Calculated properties

HSE06 gives Si on Hf's site next to a vacancy of O in monoclinic HfO2 (P21/c) a (0/2+) charge transition level above the VBM of 4.01 eV, a (0/2+) charge transition level below the CBM of 1.68 eV, a (1-/0) charge transition level above the VBM of 4.55 eV, a (1-/0) charge transition level below the CBM of 1.14 eV, a (2-/1-) charge transition level above the VBM of 5.20 eV and a (2-/1-) charge transition level below the CBM of 0.49 eV.